With SCAN+rVV10, we obtain for Mg2Ag3In(11-20) surface (P-3m1, trigonal) (film thickness 9.4 Å) (remark: doubtful: it includes the strain energy of another functional's geometry) a surface energy of 1.0 J/m².
Calculations on Zr3Au2In(101) surface (P4/mmm, tetragonal) (film thickness 12.0 Å) with HSEsol (remark: doubtful: it includes the strain energy of another functional's geometry) yield a surface energy of 1.8 J/m².
With r2SCAN+SOC, we obtain for Au4Cu3(100) surface (I4/mmm, tetragonal) (film thickness 4.4 Å) (remark: doubtful: it includes the strain energy of another functional's geometry) a surface energy of 1.4 J/m².
Calculations on Sr2Cu(101) surface (I4/mmm, tetragonal) (film thickness 11.0 Å) with HISS (remark: doubtful: it includes the strain energy of another functional's geometry) yield a surface energy of 0.5 J/m².
With MEAM (force field), we obtain for CoV(110) surface (Pm-3m, cubic) (film thickness 8.1 Å) a surface energy of 2.3 J/m².
With r2SCAN, we obtain for Ti2CuAl4(11-20) surface (R3m, rhombohedral) (film thickness 5.6 Å) a surface energy of 1.4 J/m².
Calculations on the (100) surface of ZrNb2VN4 (Imm2) (4.5 Å film) with MACE-MPA-0 (machine-learned potential) yield a surface energy of 2.0 J/m².
With HISS, we obtain for SrPdZnGa2(100) surface (I-4m2, tetragonal) (film thickness 4.4 Å) (remark: doubtful: it includes the strain energy of another functional's geometry) a surface energy of 0.9 J/m².
With r2SCAN, we obtain for CoPt4Zn(110) surface (P4/mmm, tetragonal) (film thickness 3.9 Å) (remark: doubtful: it includes the strain energy of another functional's geometry) a surface energy of 2.0 J/m².
Calculations on Cs2VF4(001) surface (I4/mmm, tetragonal) (film thickness 21.9 Å) with r2SCAN+D3(BJ)-ATM (remark: not the ground state) yield a surface energy of 0.2 J/m².
Calculations on Mg3YSc3(0001) surface (P6_3/m, hexagonal) (film thickness 13.1 Å) with r2SCAN+D3(BJ)-ATM yield a surface energy of 1.2 J/m².
Calculations on the (110) surface of PtGe2 (platinum digermanide) (Pnnm, orthorhombic) (film thickness 8.5 Å) with HSE06 (remark: doubtful: it includes the strain energy of another functional's geometry) yield a surface energy of 1.0 J/m².
With r2SCAN, we obtain for Ba3Zn4Ge2(010) surface (C2/m, monoclinic) (film thickness 6.6 Å) a surface energy of 0.7 J/m².
With r2SCAN+D3(BJ), we obtain for Cs2K2OsO4(010) surface (C2/m, monoclinic) (film thickness 9.6 Å) (remark: doubtful: it includes the strain energy of another functional's geometry) a surface energy of 0.6 J/m².
With MACE-MPA-0 (machine-learned potential), we obtain for PdAgS4(010) surface (P2/c, monoclinic) (film thickness 7.7 Å) a surface energy of 0.2 J/m².
Calculations on K6O2Se(11-20) surface (P-31m, trigonal) (film thickness 10.3 Å) with HISS+SOC (remark: doubtful: it includes the strain energy of another functional's geometry) yield a surface energy of 0.3 J/m².
Calculations on ScNiP(010) surface (Pnma, orthorhombic) (film thickness 7.4 Å) with r2SCAN yield a surface energy of 2.1 J/m².
Calculations on La3AuAg3(010) surface (Imm2, orthorhombic) (film thickness 9.4 Å) with r2SCAN yield a surface energy of 1.0 J/m².
Calculations on InSn(11-20) surface (P-6m2, hexagonal) (film thickness 9.7 Å) with PBEsol (remark: doubtful) yield a surface energy of 0.5 J/m².
Calculations on La3RhAl3Sn2(10-10) surface (P-62m, hexagonal) (film thickness 19.3 Å) with optPBE-vdW (remark: doubtful: it includes the strain energy of another functional's geometry) yield a surface energy of 0.9 J/m².
With PET-OMat-S (machine-learned potential), we obtain for the (010) surface of Sr3NiAu (C2/m) (8.2 Å film) a surface energy of 0.4 J/m².
With SCAN+rVV10, we obtain for HfZr2Ag(110) surface (P4/mmm, tetragonal) (film thickness 11.1 Å) (remark: doubtful: it includes the strain energy of another functional's geometry) a surface energy of 1.9 J/m².
Calculations on the (100) surface of HgZnS2 (Pmn21) (9.8 Å film) with r2SCAN+D3(BJ)+SOC (remark: doubtful: it includes the strain energy of another functional's geometry) yield a surface energy of 0.5 J/m².
With r2SCAN, we obtain for α-elemental tantalum(001) surface (film thickness 8.2 Å) a surface energy of 2.7 J/m². Experimentally, Ta (Im-3m) has a mean surface energy of 2.5 J/m² (solid at melting point).